DFT results

InGaZnO4 in P2/m, #10, N_O–Sn_Ga complex, Ga and Zn ordered in rows, charge +1, spin 1/2, on the O site with 2 Ga and 2 Zn at a mean 2.03 Å, about C1 symmetry, nucleus: O with 1 Zn at 1.99 Å and 3 In at 2.16 to 2.17 Å, 2.89 Å from the atom with the most spin; HSE06; PAW-sphere p spin population of the atom: 0.026 electrons
fluorite-type AuGa2; TASK (remark: not checked against measurements); combined area of the spin-up and spin-down Fermi surfaces: 27.6 Å⁻²; mean Fermi velocity v_F: 14.2 ×10⁵ m/s; N(E_F): 0.260 states/(eV atom)